Calculated properties

| crystal | space group | system | theory | remark | (0/+) thermodynamic transition level above the valence band edge [eV] | (0/+) thermodynamic transition level below the conduction band edge [eV] |
|---|---|---|---|---|---|---|
| alpha-Zn2BaAs2 | Pnma, no. 62 | Al at the Zn position, 4c site (0.05, 0.25, 0.62) | DD-RSH-CAM | further charges may be stable | 0.75 | 0.00 |